Simulation summary

Crystal & Space group & System & Functional & Remark & Result \\
\hline
MoPd5 & P-62m & - & EAM (force field) & - & lowest optical phonon at the zone centre (negative if imaginary) 71.55 cm⁻¹ \\
ordered Mg0.4Cd0.6S0.6Se0.4 & Imm2 & -0.5% uniaxial strain parallel to [001] & GGA-PBEsol & - & volume 25.1 Å³/atom \\
WSn2S4Se2 & P1 & P1 order & TM & doubtful: it includes the strain energy of another functional's geometry & energy relative to the C2/m order -74.76 meV/atom \\
Ca4Ni4AlCd & Pmmm & - & PET-OMat-S (machine-learned potential) & - & lowest optical phonon at the zone centre (negative if imaginary) 65.52 cm⁻¹ \\
ordered V3W0.5Mo0.5 & P4/mmm & - & DFT-LDA & - & density of states within about 0.2 eV of the Fermi level 1.435 states/eV per atom \\
Pd-In compound Pd2In3 & P-3m1 & -2% (10-10) biaxial strain & PET-OMAD-S (machine-learned potential) & - & energy relative to the unstrained cell 8.153 meV/atom; mean in-plane stress, positive in tension -3.415 GPa \\
HgGeTe & Pmn2_1 & - & HSE & - & theoretical band gap 0.00 eV \\
ilmenite-type zinc metatitanate & - & +0.5% uniaxial strain parallel to [0001] & revTPSS & - & mean electron effective mass 2.84 m_e \\
Pd-In compound PdIn2 & I4/mcm & - & r²SCAN & - & volume 20.5 Å³/atom \\
Ca3Mn2CoRu3Sb6 & F222 & - & TM & doubtful: it includes the strain energy of another functional's geometry & formation energy -0.33 eV/atom \\
Ge2Sn3ZnO6 & P4mm & at p = 2 GPa & r²SCAN & - & hole mass (harmonic mean over directions) 1.221 m_e \\
tungsten molybdenum telluride (WMo2Te6) & C2/m & - & HISS & doubtful: the average over energy may be far from the value at the Fermi level itself, and can even change the other way & density of states within about 0.2 eV of the Fermi level 0.447 states/eV per atom \\
Rb2NiBrCl2I & Amm2 & - & PET-OMat-S (machine-learned potential) & - & bulk modulus 10 GPa \\
Zr-Mn-Rh compound Zr5MnRh4 & P4/mmm & - & HSE & - & formation energy -0.66 eV/atom \\
TiCrSb & Pnma & - & r²SCAN & doubtful & bulk modulus 93 GPa \\
Ge2Cu3ZnO6 & P4mm & - & rVV10 & - & theoretical band gap 0.00 eV \\